At the DD-r²SCAN level, zirconium-site osmium in monoclinic zirconia (net spin 2 μB at charge 0 and 1 μB at charge -1) (remark: such barriers missed their lab check, and real ones can be far lower) shows a classical electron capture barrier at charge 0 from the configuration coordinate diagram of 0.46 eV and a Marcus barrier for electron capture in charge state 0 of 0.41 eV.

At the r2SCAN meta-GGA level, silicon-site arsenic in fluorite-type cobalt disilicide [Fm-3m] (remark: not checked against measurements) shows a principal value of the isotropic elastic dipole tensor, P (positive = expansive) of 3.5 eV.

According to r2SCAN meta-GGA, zinc blende AlN with Zn on 6.25% of the cation sites and Mo on 2.08% of the cation sites (stress-free, one quasi-random Al44Zn3MoN48 cell) (remark: not checked against measurements) has a relative energy (wurtzite phase = 0) of 29.1 meV per formula unit.

According to PBE0-D3(BJ)//ωB97X-D3(BJ), the gas-phase dissociation SeMe(SH) → SeMe + SH (remark: not checked against measurements) has a 0 K bond dissociation energy of 2.44 eV.

At the HSE06 on r²SCAN geometries level, an O atom (bonded to 1 In and 2 Ga; 2.79 Å from the defect) at interstitial H (charge -1; as H on metal; nearest metals Ga at 1.5 Å, Ga at 2.8 Å, Zn at 3.0 Å, Ga at 3.1 Å and Zn at 3.7 Å) in a-InGaZnO<sub>4</sub> (low density, 5.24 g/cc) (remark: such values missed their lab check; a learned potential made the glass; usually not the lowest form at this charge; the sign means little, as η is near 1) shows a C_Q(¹⁷O) of 5.02 MHz.

According to B2GP-PLYP-D3(BJ)//ωB97X-D3(BJ), the gas-phase ion-pair formation e⁻ + Si(allyl)Cl3 → SiCl3⁻ + allyl⁺ + e⁻ (remark: not checked against measurements) has a 0 K thermochemical threshold energy of 8.42 eV.

According to HSE06 on r²SCAN geometries, a Ga atom (bonded to 5 O; to 6 O without the defect; 3.85 Å from the defect) at interstitial H (charge -1; as a hydroxyl; nearest metals Zn at 2.4 Å, In at 2.7 Å, Ga at 2.7 Å, Zn at 2.7 Å and In at 2.8 Å) in amorphous In-Ga-Zn-O (In:Ga:Zn = 1:3:2) (remark: such values missed their lab check; a learned potential made the glass; metals trap two of the electrons, and in HSE06 such forms are almost never as stable as charge +1; includes a lasting rearrangement of the glass) has a ⁷¹Ga QCC (C_Q) of 22.9 MHz.

According to rev-vdW-DF2, the band of the symmetric N-H stretch of weakly hydrogen-bonded NH2 bonded to Si (one mode per cell) at the reacting site before the step N-H* + SiMe3(NMe2) → N-SiMe3* + HNMe2 on SiO<sub>2</sub>(101) (α-cristobalite, 4.9 NH<sub>2</sub>/nm²) (1.6 nm² cell) (remark: such values missed their lab check in r2SCAN+rVV10; one of several forms of this termination) has a band position (harmonic approximation) of 3339 cm-1.

According to r²SCAN+rVV10, cluster of 4 Bi atoms on Si(111) terminated by a single H on each top Si atom (unreacted with the surface) (remark: this method missed its lab check; the flat form isn't level) has an energy of the heaped or upright form less the flat-lying form of -1.48 eV.

According to r2SCAN meta-GGA, an interstitial hydrogen atom in cubic cadmium telluride (charge +1, C3v symmetry, local vibrational mode: the highest of 2, mainly a stretch of Te-H) has a v = 0 → 1 transition wavenumber in this mode's one-dimensional anharmonic potential of 1919 cm-1, an anharmonic first-overtone frequency of 3758 cm-1, an anharmonically corrected fundamental band position after H-to-D exchange of 1380 cm-1, an anharmonicity-corrected H/D isotopic wavenumber ratio of 1.391 and a relative anharmonic shift from the harmonic wavenumber of -4.4 %.

According to optB88-vdW//r²SCAN+rVV10, the reaction HfCl4 → HfCl3* + Cl* at a full inhibitor layer of dichlorodimethylsilane (bound by SiMe2Cl2 → SiC2H6* + 2 Cl*; 2.0 per nm²), less one molecule per cell, on clean (110) facet of W (1.48 nm² cell) (remark: not checked against measurements; the inhibitors move aside, over an unknown barrier) has an energy of the adsorbed products relative to the separated reactants of -2.47 eV.

According to r²SCAN+rVV10, a C atom (bonded to 3 H and C) of intact adsorbed MeCHO on uncovered (111) face of copper (coverage 1.14 per nm²) has a C-H bond distance of 1.09 Å, a carbon–carbon bond length of 1.48 Å and a height relative to the topmost heavy atom of the surface before adsorption of 4.4 Å.